Simulation summary

Task: estimate the PET-OMat-S (machine-learned potential) result for Ti4CrFe3 [No. 123].
Answer: formation enthalpy -0.30 eV per atom

Q: What does mBEEF give for CaSnBi2O8 [No. 44] (remark: doubtful: it includes the strain energy of another functional's geometry)?
A: The formation enthalpy is -1.52 eV per atom.

Task: estimate the PBEsol result for Zn3Cd3Se5Te [No. 12].
Answer: formation enthalpy -0.37 eV per atom

Task: estimate the r²SCAN+D3(BJ) result for C6H8FNO2 [No. 76] (remark: doubtful: the cell isn't fully relaxed).
Answer: formation enthalpy -0.33 eV per atom

Task: estimate the HSE06 result for Si4AsN3O2 [No. 1] (P1 order with 42% unlike pairs).
Answer: formation enthalpy -1.32 eV per atom

Task: estimate the vdW-DF3-opt1 result for Cs2InH5 [No. 123].
Answer: formation enthalpy -0.17 eV per atom

Q: What does AM05 give for YZnIn [P-62m] (remark: doubtful: it includes the strain energy of another functional's geometry)?
A: The formation enthalpy is -0.44 eV per atom.

Q: What does PBEsol give for Mg3Dy [No. 225] (remark: not the ground state; doubtful: the run may have ended in a false, metastable or unconverged electronic or spin state)?
A: The formation enthalpy is 0.00 eV per atom.

Q: What does r²SCAN give for Ti13Fe3 [No. 38] (remark: doubtful: it includes the strain energy of another functional's geometry)?
A: The formation enthalpy is 0.03 eV per atom.

Task: estimate the HSE06 result for LaZrPt2Ge2 [P-3m1] (remark: doubtful: it includes the strain energy of another functional's geometry).
Answer: formation enthalpy -1.20 eV per atom

Q: What does r²SCAN give for SrFe2Se4 [No. 87] (remark: doubtful)?
A: The formation enthalpy is -0.79 eV per atom.

Q: What does PBEsol give for Ca4CuO5 [No. 87]?
A: The formation enthalpy is -2.49 eV per atom.